DFT results

| crystal | space group | system | functional | electron affinity [eV] |
|---|---|---|---|---|
| Cd4ZnSe2Te3 | Imm2, No. 44 | (010) facet, 8.8 Å film | PBEsol | 4.0 |
| tetragonal zircon BiVO4 | I41/amd | (100) surface, 11.0 Å film | LDA | 5.2 |